Computed values

CHGNet 0.3.0 (machine-learned potential) run on Ni3CoBaO8 in R-3m finished: V/N = 13.5 Å³ per atom